DFT results

Calculations on In4SbN3 (P-43m) with LDA yield an electronic DOS in a window of about ±0.2 eV centered on the Fermi energy of 0.257 states/eV per atom, an isotropic shear modulus μ (Hill approximation) of 26.19 GPa, a Young's modulus (Voigt–Reuss–Hill average) of 72.36 GPa, a C11 of 126.8 GPa, a C12 of 89.21 GPa and a C44 of 32.71 GPa. With TPSS, we obtain for Hg3SeTe2 (C222) an electronic DOS in a window of about ±0.2 eV centered on the Fermi energy of 0.034 states/eV per atom. With PBE, we obtain for InSb (No. 59) (-2.25% uniaxial deformation along [100], cell otherwise fixed) an electronic DOS in a window of about ±0.2 eV centered on the Fermi energy of 0.407 states/eV per atom and an average band velocity magnitude at EF of 10.54 10⁵ m/s. Calculations on CdIn2GeO6 (P-6m2) (at 10 GPa) with r2SCAN+rVV10 yield an electronic DOS in a window of about ±0.2 eV centered on the Fermi energy of 0.072 states/eV per atom. With PBE, we obtain for Hf4CO3 (No. 47) (fixed Hf4CN3 cell) an electronic DOS in a window of about ±0.2 eV centered on the Fermi energy of 0.424 states/eV per atom. Calculations on SnMgCu2S4 (No. 164) (under an applied pressure of 2 GPa) with PBE yield an electronic DOS in a window of about ±0.2 eV centered on the Fermi energy of 0.562 states/eV per atom. With PBEsol, we obtain for Zn2NaGe2 (No. 139) (+2% [001] uniaxial strain) an electronic DOS in a window of about ±0.2 eV centered on the Fermi energy of 0.190 states/eV per atom, a strain energy of 2.609 meV per atom and a uniaxial stress (tension positive) of 2.231 GPa. With r2SCAN, we obtain for Cr2Ti2HfN5 (No. 160) (remark: doubtful) an electronic DOS in a window of about ±0.2 eV centered on the Fermi energy of 0.315 states/eV per atom, a spin polarization near the Fermi level of -24.95 % and a largest on-site spin moment of 2.593 μB. Calculations on TaTiZr2Si4 (No. 25) with optB88-vdW yield an electronic DOS in a window of about ±0.2 eV centered on the Fermi energy of 0.460 states/eV per atom. Calculations on SiSn (Pm-3m) with PBE yield an electronic DOS in a window of about ±0.2 eV centered on the Fermi energy of 0.558 states/eV per atom, an average band velocity magnitude at EF of 13.55 10⁵ m/s and a ΔE relative to P2/c of 184.2 meV per atom. With LDA, we obtain for a 2D sheet of TiHf2Se6 (+2% in-plane uniaxial strain perpendicular to the shortest lattice vector) (remark: doubtful) an electronic DOS in a window of about ±0.2 eV centered on the Fermi energy of 0.116 states/eV per atom. Calculations on Cu3In4 (I4/mmm) (+3% biaxial strain in the (100) plane) with PBEsol yield an electronic DOS in a window of about ±0.2 eV centered on the Fermi energy of 0.377 states/eV per atom, a strain energy of 8.085 meV per atom and an average in-plane stress (tensile positive) of 2.315 GPa.